Computed values

Formula & Space group & System & Method & Remark & Isotropic ¹³C hyperfine coupling a [MHz] & Axial ¹³C hyperfine coupling b (A∥ = a + 2b) [MHz] \\
\hline
carbon & Fd$\bar{3}$m, cubic & substitutional N adjacent to substitutional N, charge +1, spin 1/2, about D3d symmetry, nucleus: C with 4 C at 1.53 to 1.54 Å, 3.74 Å from the atom with the most spin, mean of 6 alike & r²SCAN on HSE06 geometries & in a test radical the isotropic part was over 25% off the all-electron value & 4.75 & 0.74 \\
4H-SiC & P63mc & Hg on Si's site, 4H polytype, charge 0, spin 1, on the hexagonal site of Si, about Cs symmetry, nucleus: C with 3 Si at 1.84 to 1.85 Å and 1 Hg at 2.21 Å, with the most spin & r²SCAN on HSE06 geometries & in a test radical the isotropic part was over 25% off the all-electron value & 31.6 & 19.2 \\